Mo$_4$La$_5$O$_{16}$ [P1, no. 1] by r2SCAN+U => phonon contribution to the Helmholtz free energy (T = 50 K) 60 meV/atom, phonon contribution to the Helmholtz free energy (T = 100 K) 58 meV/atom, phonon contribution to the Helmholtz free energy (T = 200 K) 47 meV/atom, phonon contribution to the Helmholtz free energy (T = 298 K) 28 meV/atom, phonon contribution to the Helmholtz free energy (T = 600 K) -67 meV/atom, phonon contribution to the Helmholtz free energy (T = 1000 K) -249 meV/atom
AgBSe2 [P-1], holes by HSE06 + spin-orbit coupling => thermopower at 300 K for a doping level of 1e+18 cm⁻³ 515 μV/K, thermopower at 300 K for a doping level of 1e+19 cm⁻³ 320 μV/K, thermopower at 300 K for a doping level of 1e+20 cm⁻³ 146 μV/K, thermopower at 300 K for a doping level of 1e+21 cm⁻³ 46 μV/K
NbSiSb [P4/nmm, no. 129], electrons as charge carriers by HSE06 + spin-orbit coupling => thermopower at 600 K for a doping level of 1e+18 cm⁻³ -12 μV/K, thermopower at 600 K for a doping level of 1e+19 cm⁻³ -12 μV/K, thermopower at 600 K for a doping level of 1e+20 cm⁻³ -13 μV/K, thermopower at 600 K for a doping level of 1e+21 cm⁻³ -10 μV/K
ordered CdTe$_{0.25}$Se$_{0.75}$ [P$\bar{4}$3m, no. 215] by r2SCAN+rVV10 and r2SCAN => elastic stiffness C11 61.5 GPa, elastic stiffness C12 45.7 GPa, elastic stiffness C44 20.6 GPa
Pd$_2$ThGe$_2$ [I4/mmm, no. 139] by PBEsol + spin-orbit coupling => Tc with μ* = 0.10 1.2 K, Tc with μ* = 0.16 0.34 K
ordered Mg$_{0.5}$Hg$_{0.5}$S [P3m1, no. 156], electrons as charge carriers by r2SCAN + spin-orbit coupling => thermopower at 300 K for a doping level of 1e+18 cm⁻³ -259 μV/K, thermopower at 300 K for a doping level of 1e+19 cm⁻³ -98 μV/K, thermopower at 300 K for a doping level of 1e+20 cm⁻³ -27 μV/K
IrSbSe$_4$ [C2/m, no. 12], hole transport by HSE06 + spin-orbit coupling => thermopower at 600 K for a doping level of 1e+18 cm⁻³ 573 μV/K, thermopower at 600 K for a doping level of 1e+19 cm⁻³ 376 μV/K, thermopower at 600 K for a doping level of 1e+20 cm⁻³ 191 μV/K, thermopower at 600 K for a doping level of 1e+21 cm⁻³ 82 μV/K
MoBaSbO$_6$ [P312, no. 149], temperature: 600 K by r2SCAN+U => cubic anharmonic force as a percentage of the harmonic force at classical thermal displacements 21, 4ph percentage of the scattering rate of heat-carrying modes 12, percentage contribution of tunneling to thermal conductivity 23
Al$_2$Sr$_2$O$_5$ [Ima2, no. 46] by DFT-r2SCAN => wavenumber ν̃ of the most intense IR line 398 cm^-1, integrated IR intensity (strongest peak) 990 km/mol, total intensity of the IR-active modes 6265 km/mol, ω$_{LO}$,max 899 cm^-1
K3EuV2O8 [P21/m] by DFT-r2SCAN => K-projected mean phonon frequency 124 cm^-1, Eu-projected mean phonon frequency 124 cm^-1, V-projected mean phonon frequency 425 cm^-1, O-projected mean phonon frequency 396 cm^-1
InSbSe$_3$ [Cmc2$_1$, no. 36], hole transport by HSE06 + spin-orbit coupling => thermopower at 900 K for a doping level of 1e+18 cm⁻³ 109 μV/K, thermopower at 900 K for a doping level of 1e+19 cm⁻³ 418 μV/K, thermopower at 900 K for a doping level of 1e+20 cm⁻³ 260 μV/K, thermopower at 900 K for a doping level of 1e+21 cm⁻³ 97 μV/K
D022 HfGa3 [I4/mmm] by DFT-r2SCAN => electron-phonon resistivity at 300 K 12.0 μΩ-cm